First-principles data

The reaction Si-N + H2S → Si-SH + H-N of one molecule with one Si-N bond in a-SiN:H ([H] = 20 at.%, cell composition Si44N62H26) (at one 1.79 Å bond picked for a low transition state, with the attacked Si bonded to 1 H and 3 N, and the leaving N to 1 H and 2 Si at angles of 119° and 126° to the bond) was studied in r2SCAN+rVV10 (remark: the glass is a bond-switching model; includes a lasting rearrangement of the glass), where its zero-point correction to the energy of the molecule beside the bond before it reacts (relative to the free gas and the empty glass) equals 0.08 eV, its zero-point correction to the transition-state energy (relative to the free gas and the empty glass) equals 0.01 eV and its zero-point correction to the reaction energy (from the free gas and the empty glass) equals 0.18 eV.
Within r2SCAN+rVV10, the reaction Si-N + HF → Si-F + H-N of one molecule with one Si-N bond in SiBCN glass (H atomic fraction 8%, model stoichiometry Si28B24N54C8H10) (at one 1.8 Å bond picked for a low transition state, with the attacked Si bonded to 3 N and 1 C, and the leaving N to 3 Si at angles of 100° and 107° to the bond) (remark: the glass is a bond-switching model; this glass's gap and easiest reactions may be those of defects) is found to have a zero-point correction to the energy of the molecule beside the bond before it reacts (relative to the free gas and the empty glass) of 0.05 eV.